First-principles data

With MACE-MPA-0 (machine-learned potential), we obtain for Fe5Ga (Cmmm) a G_VRH of 76.19 GPa, a modulus of elasticity (Hill average) of 199.5 GPa, an isotropic Poisson ratio (VRH) of 0.309, a longitudinal wave velocity of the polycrystalline aggregate of 5.891 km/s, a S-wave velocity of the polycrystalline material of 3.098 km/s and a Debye characteristic temperature from elastic data of 448.5 K.
With DFT (PBEsol), we obtain for potassium vanadium nitride (KVN2) (Fd-3m) a G_VRH of 31.00 GPa, a modulus of elasticity (Hill average) of 84.99 GPa, an elastic constant C11 of 132.7 GPa, an elastic constant C12 of 97.98 GPa and an elastic constant C44 of 45.72 GPa.
With SevenNet-0 (machine-learned potential), we obtain for HfNiAgAl (F-43m) a G_VRH of 11.15 GPa, a modulus of elasticity (Hill average) of 32.53 GPa, an elastic constant C11 of 131.7 GPa, an elastic constant C12 of 128.8 GPa, an elastic constant C44 of 30.59 GPa and an isotropic Poisson ratio (VRH) of 0.458.
Calculations on molybdenum diselenide (MoSe2) (C2/m) with r2SCAN+rVV10 yield a G_VRH of 27.41 GPa, a modulus of elasticity (Hill average) of 68.70 GPa and an isotropic Poisson ratio (VRH) of 0.253.
Calculations on yttrium gallium lead silicide (YGaPbSi) (P4/mmm) with SevenNet-l3i5 (machine-learned potential) yield a G_VRH of 12.93 GPa, a modulus of elasticity (Hill average) of 36.13 GPa, an elastic constant C11 of 79.53 GPa, an elastic constant C12 of 63.47 GPa, an elastic constant C13 of 45.53 GPa and an elastic constant C33 of 68.06 GPa.
With rev-vdW-DF2, we obtain for TiSHCl (R3m) a G_VRH of 30.36 GPa, a modulus of elasticity (Hill average) of 76.04 GPa, an elastic constant C11 of 193.7 GPa, an elastic constant C12 of 56.73 GPa and an elastic constant C13 of 9.13 GPa.
Calculations on CaO6SeZr (P312) with BEEF-vdW yield a G_VRH of 44.46 GPa, a modulus of elasticity (Hill average) of 115.1 GPa, an elastic constant C11 of 216.9 GPa, an elastic constant C12 of 110.5 GPa and an elastic constant C13 of 42.47 GPa.
Calculations on Hf4CuAl intermetallic (P4/mmm) with PET-OMat-S (machine-learned potential) yield a G_VRH of 47.32 GPa, a modulus of elasticity (Hill average) of 124.0 GPa, an elastic constant C11 of 168.2 GPa, an elastic constant C12 of 56.98 GPa, an elastic constant C13 of 100.0 GPa and an elastic constant C33 of 130.6 GPa.
With DFT (r2SCAN), we obtain for GeS2Sn (P4/mmm) a G_VRH of 35.49 GPa, a modulus of elasticity (Hill average) of 89.28 GPa, an elastic constant C11 of 104.5 GPa, an elastic constant C12 of 64.33 GPa, an elastic constant C13 of 14.72 GPa and an elastic constant C33 of 156.8 GPa.
Calculations on InAl4N2As3 (R3m) with PET-OMat-S (machine-learned potential) yield a G_VRH of 26.23 GPa, a modulus of elasticity (Hill average) of 70.91 GPa, an elastic constant C11 of 97.66 GPa, an elastic constant C12 of 66.51 GPa, an elastic constant C13 of 54.37 GPa and an elastic constant C33 of 189.8 GPa.
Calculations on lanthanum cobalt hydride (LaCoH6) (R-3m) with DFT (r2SCAN) yield a G_VRH of 48.91 GPa, a modulus of elasticity (Hill average) of 120.6 GPa, an elastic constant C11 of 160.5 GPa, an elastic constant C12 of 42.16 GPa, an elastic constant C13 of 38.91 GPa and an elastic constant C33 of 122.7 GPa.
Calculations on AsF6Mo (R-3) with MACE-MPA-0 (machine-learned potential) yield a G_VRH of 21.30 GPa, a modulus of elasticity (Hill average) of 51.29 GPa, an elastic constant C11 of 54.80 GPa, an elastic constant C12 of -0.07 GPa, an elastic constant C13 of 26.38 GPa and an elastic constant C33 of 58.28 GPa.